Task: estimate the GGA-PBEsol result for Ca7Al4Ge6 (Cmmm, No. 65).
Answer: formation energy -0.55 eV/atom